Calculated properties

Compound; Symmetry; System; Theory; Remark; Result
Pb₂Ge₂STe₃; R3m, #160; +2.4% biaxial strain in the (0001) plane; hybrid DFT (HSE06); -; volume 29.9 Å3/atom
Ti₂CP; P6₃/mmc, #194; -; MACE-MPA-0 (machine-learned potential); without LO-TO splitting; highest-frequency Γ mode without LO–TO splitting 516 cm^-1
NbHf₃C₄; Pmmm, #47; -; hybrid DFT (HSE06); -; near-Fermi-level density of states (DOS, window half-width ≈ 0.2 eV) 0.173 states/eV per atom
double perovskite LiLa₂NbO₆; -; +1.5% shear strain between [001] and [010]; r2SCAN+rVV10; -; "E_strain 0.615 meV atom⁻¹; shear stress component 1.035 GPa"
Li2ScGaS4; I-4; -; DFT (PBEsol); -; "polycrystalline shear modulus in the Voigt-Reuss-Hill approximation 13.47 GPa; aggregate Young's modulus Y (VRH) 36.46 GPa; elastic stiffness constant C11 51.51 GPa; elastic stiffness constant C12 32.52 GPa; elastic stiffness constant C13 38.18 GPa"
Al₃BP₃Sb; Pmm2, #25; -; r2SCAN+D3(BJ); -; near-Fermi-level density of states (DOS, window half-width ≈ 0.4 eV) 0.065 states/eV per atom
hcp elemental silver; P6₃/mmc, #194; +6.75% shear strain between [0001] and [11-20]; DFT (LDA); -; "near-Fermi-level density of states (DOS, window half-width ≈ 0.2 eV) 0.278 states/eV per atom; average v_F 13.07 10⁵ m/s; E_strain 5.701 meV atom⁻¹; shear stress component 1.900 GPa"
MgZrIrIn; F4̄3m, #216; -; DFT (LDA); -; E_form -0.55 eV per atom
kesterite-type Cu₂ZnGeTe₄; -; -1% biaxial strain in the (001) plane; MACE-MPA-0 (machine-learned potential); -; lowest zone-center optical phonon frequency (negative if imaginary) 52.89 cm^-1
BaSrPt₂Ge₆; Amm2, #38; -; r2SCAN+rVV10; doubtful: it includes the strain energy of another functional's geometry; E_form -0.69 eV per atom
HfTi2AlB; P4/mmm; on the lattice of HfTi2InB; hybrid DFT (HSE06); -; lowest zone-center optical phonon frequency (negative if imaginary) 156.7 cm^-1
magnesium orthogermanate (Mg₂GeO₄); Fddd, #70; -; DFT (r2SCAN); -; CBM effective mass 0.35 mₑ
CsAcTeSe; R3m; +1% uniaxial strain along [11-20]; MACE-MPA-0 (machine-learned potential); -; volume 43.9 Å3/atom
Zn₂CdS₂Se; Cmc2₁, #36; -; DFT (r2SCAN); -; "calculated density 4.788 g/cm^3; average nearest-neighbor distance ⟨d_NN⟩ 2.391 Å; lattice parameter along the a axis 12.04 Å; lattice parameter b 6.883 Å; unit cell dimension c 6.466 Å; average distance from the Zn site to its 4 nearest neighbors 2.369 Å"
BaSrMg₄In₂Ga₂; Amm2, #38; -; PET-MAD-S 1.6 (machine-learned potential); -; E_form -0.39 eV per atom
PbHgS₂; C2/m, #12; -; DFT (LDA); doubtful: it includes the strain energy of another functional's geometry; E_form -0.38 eV per atom
Hg4SSeTe2; I-42m; -2.4% uniaxial strain along [110]; BEEF-vdW; -; computed E_g 0.00 eV
BiCuO₄; Cmmm, #65; +1% biaxial strain in the (001) plane, other dimensions held; DFT (r2SCAN); -; "average nearest-neighbor distance ⟨d_NN⟩ 1.982 Å; shortest bond length from O to its first coordination sphere 1.909 Å; longest center-to-vertex distance in the O coordination polyhedron 2.383 Å"
Cd₃HgSTe₃; P3m1, #156; -0.5% uniaxial strain along [11-20]; DFT (PBEsol); -; computed E_g 0.00 eV
MgScIrRh; F-43m; -; DFT (PBEsol); -; E_form -0.71 eV per atom
VMo₃; Fm3̄m, #225; -; LAK; -; volume 15.7 Å3/atom
TaMo₂CN₂; Cm, #8; -; DFT (PBEsol); -; "polycrystalline longitudinal sound velocity 7.886 km/s; S-wave velocity of the polycrystalline material 4.671 km/s; Debye temperature from elastic wave velocities 709.2 K"
CdIn₂SiO₆; R3, #146; -; MVS; -; computed minimum vertical band gap 2.676 eV
half-Heusler TiPtGe; F-43m; +3% biaxial strain in the (110) plane, other dimensions held; evGW0@r2SCAN; -; computed minimum vertical band gap 2.061 eV